[optB88-vdW//r2SCAN+rVV10] TiN(111), with a full layer of O in the places of the next N, and H on one O in three, tricarbonyl(2,3-dimethylbutadiene)ruthenium adsorbed, 0.93 nm² cell (remark: not checked against measurements): molecular adsorption energy (negative if bound) = -0.95 eV
[transition-state theory on rev-vdW-DF2//r2SCAN+rVV10] bare a-HfO₂, reaction Ru(tmm)(CO)3 → Ru(tmm)(CO)2* + CO (Ru(tmm)(CO)3 = tricarbonyl(trimethylenemethane)ruthenium) at a full inhibitor layer of butanethiol (bound by BuSH → C4H9S* + H*; 0.8 per nm²), at a gas pressure of 10 Pa, in a 1.19 nm² simulation cell (remark: not checked against measurements; from a constrained structure, not a true saddle; one patch of a glass that a learned potential made; with estimated vibrations): log10 of the rate constant from the adsorbed state in s⁻¹ at 250 °C = -7.7
[r2SCAN+rVV10] amorphous SiO2 with 4.1 OH per nm², bis(N,N'-diisopropylacetamidinato)manganese adsorbed on a full inhibitor layer of (dimethylamino)trimethylsilane (bound by SiMe3(NMe2) + H* → SiC3H9* + C2H7N; 2.8 per nm²), less one molecule per cell,, 1.45 nm² cell (remark: crowded by its periodic images; one patch of a glass that a learned potential made; the slab has a lower form): shortest H···H distance between the molecule and an inhibitor = 2.22 Å, height of the precursor Mn atom above the topmost heavy atom of the undisturbed layer = 2.1 Å, net Bader charge of the adsorbed molecule = 0.00 e
[transition-state theory on rev-vdW-DF2//r2SCAN+rVV10] clean W(110), reaction [C4H9S]* + SiH2I2 → I* + [C4H9S]SiH2I* at a full inhibitor layer of butanethiol (bound by BuSH → C4H9S* + ½ H2; 6.1 per nm²), less one molecule per cell,, at a gas pressure of 10 Pa, in a 1.48 nm² simulation cell (remark: not checked against measurements; from a constrained structure, not a true saddle; the reference layer relaxed to a lower form; the top may be a constrained point on the way into the layer; with estimated vibrations): Arrhenius activation energy E_a with the adsorbed state as initial state, T = 400 °C = 0.14 eV, log10 of the rate constant from the adsorbed state in s⁻¹ at 400 °C = 12.1, log10 of the probability of reaction per gas-surface collision at 400 °C = -3.0